Simulation summary

With r2SCAN+SOC, we obtain for Sb3B5N8 (P3m1, #156) a density of states within about 0.4 eV of the Fermi energy of 0.061 states/eV per atom.
Calculations on ordered MgGe0.5Si0.5N2 (P2_1, #4) with DFT (PBEsol) yield a CBM effective mass of 0.31 m₀.
Calculations on VSiCSn (P3m1, #156) with DFT (PBE) yield a net magnetic moment μ of 0.82 μB/atom.
Calculations on a sheet of ordered In0.5Ga0.5Se with PBE+D3(BJ) yield an EA of 3.81 eV.
With rigid-ion Morse (force field), we obtain for GeSi3O8 (C2) (at 9 GPa) a mean atomic volume of 11.2 Å³/atom.
With PBE+D3(BJ), we obtain for Pt3TeSe5 (P3m1, #156) (+4.5% biaxial strain in the (0001) plane, other dimensions held) (remark: doubtful: the average over energy may be far from the value at the Fermi level itself, and can even change the other way) a density of states within about 0.2 eV of the Fermi energy of 0.306 states/eV per atom.
With DFT (PBE), we obtain for KCuTiN2 (P-4m2) a CBM effective mass of 0.87 m₀.
Calculations on HfSnSiO6 (P2, #3) (at 4.5 GPa) with HSE06@PBE yield a theoretical Eg^dir of 5.330 eV.
Calculations on ZnCd4MgS6 (P3m1, #156) with vdW-DF2 yield a CBM effective mass of 0.16 m₀.
With DFT (PBEsol), we obtain for Hf4TiSi5 (Immm) a mean atomic volume of 18.2 Å³/atom.
Calculations on chalcopyrite NaPN2 (I-42d, #122) (-2.4% biaxial strain in the (001) plane, other dimensions held) with DFT (PBE) (remark: doubtful) yield an orientationally averaged effective hole mass (harmonic average) of 1.808 m₀.
Calculations on cubic K2PtBr6 (Fm-3m) (+1.2% shear strain between [110] and [001]) with TASK yield an orientationally averaged effective hole mass (harmonic average) of 1.219 m₀.